First-principles data

r²SCAN+rVV10 run on CsScTe2 (R-3m) finished: C11 = 58.4 GPa, C12 = 17.0 GPa, C13 = 21.5 GPa, C33 = 68.2 GPa, C44 = 23.0 GPa, C14 = 9.5 GPa
r²SCAN run on FeNi2 (Immm) finished: C11 = 302 GPa, C12 = 188 GPa, C13 = 94.6 GPa, C22 = 273 GPa, C23 = 181 GPa, C33 = 338 GPa
r²SCAN run on Ba8MgIn2 (C2/m) finished: C46 = -0.8 GPa
r²SCAN run on CaTiNbIr₂ (I4̄m2, #119) finished: C11 = 202 GPa, C12 = 126 GPa, C13 = 117 GPa, C33 = 219 GPa, C44 = 41.8 GPa, C66 = 71.0 GPa
r²SCAN+rVV10 run on C₁₂H₁₆FNO₄ (P1̄, #2) finished: C44 = 7.1 GPa, C55 = 12.0 GPa, C66 = 6.6 GPa, C14 = -0.2 GPa, C15 = -5.5 GPa, C16 = -4.9 GPa
r²SCAN run on CrMo₂S₄ (C2/c, #15) finished: C11 = 201 GPa, C12 = 53.3 GPa, C13 = 61.2 GPa, C22 = 214 GPa, C23 = 43.7 GPa, C33 = 137 GPa
r²SCAN+rVV10 run on Ba₆Te₃SeS₂ (C2/m, #12) finished: C11 = 64.4 GPa, C12 = 20.7 GPa, C13 = 27.9 GPa, C22 = 64.4 GPa, C23 = 28.0 GPa, C33 = 56.8 GPa
r²SCAN run on Mg₃Cu (Pnma, #62) finished: C44 = 33.5 GPa, C55 = 21.3 GPa, C66 = 36.1 GPa